Task: estimate the HSE06 with spin-orbit coupling where it matters, averaged at 300 K, over all directions result for InS (indium monosulfide) (Pnnm).
Answer: direction-averaged hole mass from HSE06 0.75 mₑ

Q: What does HSE06 with spin-orbit coupling where it matters, averaged at 300 K, over all directions give for Cu3Ga3Si5P8S4 (I-4) (carriers: holes)?
A: The direction-averaged hole mass from HSE06 is 0.66 mₑ.

Task: estimate the HSE06 with spin-orbit coupling where it matters, averaged at 300 K, over all directions result for Mg2ZnP3H3 (C2) (carriers: holes).
Answer: direction-averaged hole mass from HSE06 0.64 mₑ

Q: What does HSE06 with spin-orbit coupling where it matters, averaged at 300 K, over all directions give for Cu2MgSiTe4 (Pc) (carriers: holes)?
A: The direction-averaged hole mass from HSE06 is 0.45 mₑ.

Task: estimate the HSE06 with spin-orbit coupling where it matters, averaged at 300 K result for ZnAl2P2S (Pca21) (carriers: holes).
Answer: direction-averaged hole mass from HSE06 0.91 mₑ

Task: estimate the HSE06 with spin-orbit coupling where it matters, averaged at 300 K, over all directions result for Cu2MgAl3PS5 (P-4) (carriers: both).
Answer: direction-averaged hole mass from HSE06 2.08 mₑ

Task: estimate the HSE06 with spin-orbit coupling where it matters, averaged at 300 K, over all directions result for Mg7AlSbTe7 (Pmm2) (carriers: holes).
Answer: direction-averaged hole mass from HSE06 0.77 mₑ

Q: What does HSE06 with spin-orbit coupling where it matters, averaged at 300 K, over all directions give for ZnBe3Se4 (Amm2)?
A: The direction-averaged hole mass from HSE06 is 0.49 mₑ.

Task: estimate the HSE06 with spin-orbit coupling where it matters, averaged at 300 K, over all directions result for Mg6SbPN2 (Fm-3m).
Answer: direction-averaged hole mass from HSE06 0.49 mₑ

Q: What does HSE06 with spin-orbit coupling where it matters, averaged at 300 K, over all directions give for Be2TeSe (Pna21) (carriers: holes)?
A: The direction-averaged hole mass from HSE06 is 0.51 mₑ.

Q: What does HSE06 with spin-orbit coupling where it matters, averaged at 300 K, over all directions give for MgPH (Ama2)?
A: The direction-averaged hole mass from HSE06 is 0.53 mₑ.

Task: estimate the HSE06 with spin-orbit coupling where it matters, averaged at 300 K, over all directions result for InAlSe2 (C2/c) (carriers: holes).
Answer: direction-averaged hole mass from HSE06 0.42 mₑ